{"formula": "In₃Al₅PAs₇", "sg": "Cm, no. 8", "case": "point defect Zn_Al (site 2 of 5), substitution level 1/15", "xc": "DFT-HSE06", "remark": "doubtful: it includes the strain energy of another functional's geometry", "substitution energy E_sub [eV]": 1.43}
{"formula": "hexagonal LiO", "sg": "P63/mmc", "case": "W substituting for Li (site 2 of 2), 1 in 16", "xc": "DFT-PBEsol", "remark": "doubtful", "substitution energy E_sub [eV]": -6.05}
{"formula": "Al₂Te₂BrI", "sg": "Cm, no. 8", "case": "point defect Bi_Te (site 1 of 2), substitution level 1/12", "xc": "PET-OMAD-S+D3(BJ) (machine-learned potential)", "substitution energy E_sub [eV]": 1.65}
{"formula": "L12 TiPd3", "sg": "Pm-3m", "case": "W substituting for Ti, 1 in 8", "xc": "DFT-HSE06", "substitution energy E_sub [eV]": 3.98}
{"formula": "CsRbAg₂HfSe₄", "sg": "P2, no. 3", "case": "point defect Ta_Hf, substitution level 1/4", "xc": "MS0", "remark": "doubtful: it includes the strain energy of another functional's geometry", "substitution energy E_sub [eV]": 2.96}
{"formula": "A15 V₃Ir", "sg": "Pm-3n, no. 223", "case": "point defect Sb_Ir, substitution level 1/8", "xc": "r²SCAN+SOC", "substitution energy E_sub [eV]": 1.91}
{"formula": "L12 TaCo₃", "sg": "Pm-3m, no. 221", "case": "point defect Sb_Ta, substitution level 1/8", "xc": "N12", "substitution energy E_sub [eV]": 0.58}
{"formula": "Zn₂Sn₂P₃Sb", "sg": "C2, no. 5", "case": "point defect Se_Sb, substitution level 1/4", "xc": "DFT (LDA)", "remark": "doubtful: it includes the strain energy of another functional's geometry", "substitution energy E_sub [eV]": -0.22}
{"formula": "GaAl₅As₅Sb", "sg": "P3m1, no. 156", "case": "point defect P_Sb, substitution level 1/4", "xc": "r²SCAN+rVV10", "substitution energy E_sub [eV]": -1.20}
{"formula": "Sr4SbP2", "sg": "I-42d", "case": "Ge substituting for Sb, 1 in 4", "xc": "MS1", "remark": "doubtful: it includes the strain energy of another functional's geometry", "substitution energy E_sub [eV]": 1.51}
{"formula": "Ta₂Ru₃Co₃", "sg": "P-4m2, no. 115", "case": "point defect Zr_Ta (next to 8 Co and 4 Ru), substitution level 1/8", "xc": "r²SCAN+rVV10", "substitution energy E_sub [eV]": 0.36}
{"formula": "L12 Ni3Ge", "sg": "Pm-3m", "case": "Zn substituting for Ge, 1 in 8", "xc": "optB86b-vdW", "remark": "doubtful: it includes the strain energy of another functional's geometry", "substitution energy E_sub [eV]": 0.74}